Computed values

In experiments on HfC (phase not stated), the mean surface energy is 2.13 J/m² (1723 K, multiphase equilibrium). Calculations on rock salt HfC (001) (space group #225) (7.0 Å film) with PET-OMat-S (machine-learned potential) yield a surface energy γ of 1.75 J m⁻².
With GGA-PBEsol, we obtain for Sb substituting for Se (site 1 of 3) in Mg4Se3Te (space group Cm) (under -1.5% of biaxial strain in the (001) plane ({10-11} on the underlying hexagonal axes), 8.33% Sb) a unit-cell parameter a of 15.50 Å, a b-axis length of 4.244 Å, a unit-cell edge length c of 7.638 Å, an average nearest-neighbor distance at the 4-coordinate dopant site of 2.752 Å and a relative variation of the volume per atom of 0.330 %.
With revTPSS, we obtain for a free-standing 2D crystal of Mo2S3Se (remark: doubtful) an ionization potential (IP) of 5.59 eV.
With r2SCAN+D3(BJ), we obtain for a free-standing 2D crystal of InGa5Te6 (space group #8) (2 layers) an electron affinity χ of 3.56 eV.